Calculated properties

r²SCAN run on YHfAs2 [R-3m] (remark: metallic, and in good metals electrons carry most of the heat) finished: bulk/shear modulus ratio = 1.57, longitudinal speed of sound = 4.98 km/s, S-wave velocity V_S = 2.92 km/s, v_m = 3.24 km/s, Debye characteristic temperature = 345 K, minimum phonon thermal conductivity = 0.77 W/(m·K)
r²SCAN+rVV10 run on PbK2CsCl5 [No. 71] finished: energy separation between the two highest valence bands = 1.25 eV